Task: estimate the r2SCAN+rVV10 result for a (110)-oriented surface of ZrWO4 in I4_1/amd, #141 (t_film = 3.5 Å).
Answer: density of electronic states g(E) within roughly 0.2 eV on either side of the Fermi level 0.630 states/eV per atom